Simulation summary

RPBE at r2SCAN's lattice predicts that S_{N}-Si_{Al} in wurtzite AlN (space group P63mc, no. 186) (charge +1, Cs symmetry, atom: the defect's Si, with 3 N and 1 S as neighbours) has an Einstein wavenumber ν̃_E in the stiffest direction with the remaining atoms held fixed of 548 cm-1.

r2SCAN meta-GGA gives S_{C}-C_{i} in 4H-SiC (4H polytype, charge +1, C1 symmetry, atom: the defect's C, with 1 C and 3 Si as neighbours) an Einstein wavenumber ν̃_E in the stiffest direction with the remaining atoms held fixed of 1170 cm-1, a middle principal Einstein frequency of the atom with the rest of the lattice held fixed of 746 cm-1 and a lowest principal Einstein frequency of the atom with the rest of the lattice held fixed of 354 cm-1.